DFT results

Th2GeO6 (Ccce) (start: r²SCAN, carriers: holes) was studied in G0W0 from r2SCAN, with spin-orbit coupling where it matters, at 300 K, where its m*_DOS (holes, G0W0) equals 2.76 m0. TiHfRa2O6 (Fm-3m, #225) (start: HSE06, carriers: holes) was studied in G0W0 from HSE06, with spin-orbit coupling where it matters, at 300 K, where its m*_DOS (holes, G0W0) equals 1.93 m0. GeSi3C4 (Pmc21, #26) was studied in G0W0 from r2SCAN, with spin-orbit coupling where it matters, at 300 K, where its m*_DOS (holes, G0W0) equals 1.08 m0. rutile GeO2 was studied in G0W0 from r2SCAN, with spin-orbit coupling where it matters, at 300 K, where its m*_DOS (holes, G0W0) equals 1.44 m0. Within G0W0 from r2SCAN, with spin-orbit coupling where it matters, at 300 K, chrysoberyl (Al2BeO4) (start: r²SCAN, carriers: holes) is found to have a m*_DOS (holes, G0W0) of 2.15 m0. Within G0W0 from r2SCAN, with spin-orbit coupling where it matters, at 300 K, Zr4Hf3ThO16 (I-4m2, #119) (start: r²SCAN, carriers: holes) is found to have a m*_DOS (holes, G0W0) of 5.85 m0. SnZrSi2Se6 (R3, #146) (start: r²SCAN, carriers: holes) was studied in G0W0 from r2SCAN, with spin-orbit coupling where it matters, at 300 K, where its m*_DOS (holes, G0W0) equals 4.75 m0. Within G0W0 from r2SCAN, with spin-orbit coupling where it matters, at 300 K, Nb2PbO6 (P-31m, #162) is found to have a m*_DOS (holes, G0W0) of 0.60 m0.